DFT results

pseudomorphic Ta on W(100) was studied in RPBE (remark: the same calculation in r2SCAN+rVV10 missed its lab check on wetting), where its ΔE_f (ML 1) per atom vs. unstrained bulk metal, negative for wetting equals -0.67 eV, its film growth energy per atom for monolayer 2, referenced to the relaxed bulk metal equals -0.17 eV, its film growth energy per atom for monolayer 3, referenced to the relaxed bulk metal equals -0.14 eV, its γ(1 ML/substrate) − γ(bare substrate), with μ_metal = E_bulk equals -1.05 J/m2, its binding energy per atom of the first monolayer relative to free atoms (positive = bound) equals 8.14 eV and its energy cost per atom of placing the first monolayer in the second layer, with the substrate's top layer above it equals 0.57 eV.

The reaction Si-Si + NH3 → Si-NH2 + H-Si of one molecule with one Si-Si bond in amorphous SiOₓ with x = 1.5 (modelled as Si44O66) (at one 2.36 Å bond picked for a low product, with the attacked Si bonded to 2 O and 2 Si, and the leaving Si to 2 O and 2 Si at angles of 97°, 115° and 117° to the bond) was studied in rev-vdW-DF2 on r2SCAN+rVV10 geometries (remark: the same calculation in r2SCAN+rVV10 missed its lab check on reaction energies; the glass is a bond-switching model), where its product-state energy with the free molecule plus empty glass as the zero of energy (negative = more stable) equals -1.47 eV.